According to HSE06, Bi4CaSrLi8 [P2/m, no. 10] (remark: doubtful: it includes the strain energy of another functional's geometry) has a mixing energy relative to Li4SrBi2 and Li4CaBi2 in the R-3m structure of 3.223 meV/atom.